DFT results

Formula & Space group & Functional & Remark & Computed E$_{g}$ [eV] \\
\hline
Cs$_{3}$NaCd$_{2}$F$_{9}$ & P$\bar{3}$m1, #164 & r2SCAN meta-GGA & - & 0.0 \\
MgV4Sb2(PO4)6 & C2 & r2SCAN+U & - & 0.3 \\
K$_{2}$GeTe$_{4}$ & P2$_{1}$/c, #14 & HSE06 hybrid DFT & - & 1.7 \\
La$_{2}$CoAlO$_{6}$ & R$\bar{3}$, #148 & HSE06 hybrid DFT & - & 4.0 \\
Tl$_{2}$U$_{2}$S$_{5}$ & Cmce, #64 & HSE06 hybrid DFT & - & 1.8 \\
K$_{2}$PmDySe$_{4}$ & P2/m, #10 & HSE06 hybrid DFT & 4f levels left out & 2.6 \\
Ti5Co3 & P4/mmm & r2SCAN meta-GGA & - & 0.0 \\
Rh$_{2}$ZnAl$_{8}$ & C2/m, #12 & r2SCAN meta-GGA & - & 0.0 \\
ordered SnSe$_{0.5}$S$_{0.5}$ & R3m, #160 & HSE06 hybrid DFT & - & 0.2 \\
C12H10F3N3O & P-1 & HSE06 hybrid DFT & - & 4.7 \\
Ca$_{2}$PdSn & Amm2, #38 & HSE06 hybrid DFT & - & 0.0 \\
Rb5AuO2S & P4/mmm & HSE06 hybrid DFT & - & 2.5 \\